DFT results

Calculations on the gamma-TeO₂ (100) surface (4.3 Å thick film) with PBEsol yield a surface energy of 0.19 J/m2.

Calculations on the Cs₃Rb₂AuBi₂ (101̄0) surface in No. 166 (9.1 Å thick film) with r²SCAN+D4 yield a surface energy of 0.35 J/m2.